compound  space group  case  functional  remark  result  measured
Cu(CO2)(BF4)  C2  (130) surface  r2SCAN+U+rVV10  -  E_surf 0.15 J/m²  -
NaI (sodium iodide)  P63/mmc, hexagonal  -  r2SCAN  -  mass density 3.69 g/cm3; energy relative to competing phases 13 meV per atom; energy of cohesion 2.64 eV per atom  NaI (Fm-3m): density 3.67 g/cm³ (nominal density), cohesive energy 120 kcal/mol
SnGeTeS  R3m, rhombohedral  -  HSE06+D3  -  V/N 25.8 Å³/atom  -
CaSi7As2  P-4m2, tetragonal  -  r2SCAN  -  ΔE_f -0.21 eV per atom  -
In3AuCs2Te6  C2/c, monoclinic  -  r2SCAN+rVV10  -  V/N 39.5 Å³/atom  -
LiCu4B10C10N10I5  P1  -  HSE06  -  computed E_g (direct) 0.85 eV; computed band gap including spin-orbit coupling 0.85 eV  -
Ag7O8(SO4)  F-43m  -  r2SCAN  -  mass density 6.57 g/cm3; energy of cohesion 3.25 eV per atom; N(E_F) 0.254 per eV per atom  -
AlLi2B2  R-3m, rhombohedral  -  r2SCAN+rVV10  -  elastic shear modulus 37 GPa; Young modulus 92 GPa  -
Tl2Nb2O7  Ima2  -  r2SCAN  -  mass density 7.67 g/cm3; energy relative to competing phases 23 meV per atom; energy of cohesion 5.51 eV per atom  -
ZnB2O4 (zinc metaborate)  I-4, tetragonal  -  DD-r2SCANH with spin-orbit coupling  -  DD-r2SCANH minimum direct gap minus fundamental gap 0.35 eV  -
ZnNa4O3  Cc, monoclinic  -  r2SCAN  -  electronic part of the relative permittivity at the r²SCAN level 3.06  -
IrScS3  Pnma, orthorhombic  -  HSE06  -  computed bandgap energy 1.68 eV  -
VF2 (vanadium(II) fluoride)  Pnma, orthorhombic  -  r2SCAN+U  -  elastic shear modulus 20 GPa; Young modulus 54 GPa  -
Li2SiAs2  Fdd2, orthorhombic  -  r2SCAN  -  bulk modulus B_0 46 GPa  -
Re4VTa5 (110)  P4/mmm, tetragonal  -  r2SCAN  -  E_surf 3.25 J/m²  -
ZrTc2Zn  Fm-3m  (100) surface  r2SCAN+rVV10  -  electron work function 4.13 eV  -
WMgCaBaN4  P21/c, monoclinic  temperature: 300  Boltzmann equation in r2SCAN  -  mean κ_lat at room temperature obtained by solving the phonon Boltzmann equation with r2SCAN force constants 2.83 W/mK; smallest eigenvalue of the κ_L tensor at room temperature (r2SCAN-BTE) 1.79 W/mK; ratio of maximum to minimum directional lattice thermal conductivity at room temperature from the Boltzmann transport equation with the r2SCAN functional 2.11; r2SCAN average phonon linewidth-to-frequency ratio at room temperature 2.5 %; fraction of the phonon thermal conductivity carried by interband tunneling at room temperature (r2SCAN BTE) 13.24 %  -
AlHf2N MAX phase (10-10)  P63/mmc, hexagonal  -  r2SCAN  -  E_surf 1.74 J/m²  -
CuMg5O6  C2/m  -  r2SCAN+U  -  computed bandgap energy 1.36 eV  -
ScTi2N3  P-3m1  -  r2SCAN, for the best-conducting or the mean polarisation  above a zero of ε1 at 2.35 eV that is too damped to count  energy ħω_pl of the lowest plasma resonance (highest-conductivity or mean polarisation) 12.61 eV  -
orthorhombic Mn2GdO5  -  element: Mn  PBEsol+U+V (U and V by linear response)  -  largest atomic magnetic moment from PBEsol+U+V 6.82 μB  -
InPd5As  P4/mmm, tetragonal  -  r2SCAN  -  intrinsic resistivity at 300 K 12.9 μΩ·cm  -
Al3AsS3  Cm, monoclinic  -  r2SCAN+rVV10  -  V/N 22.1 Å³/atom  -
Po3Se4  C2/c  -  r2SCAN+rVV10  -  elastic shear modulus 14 GPa; Young modulus 36 GPa  -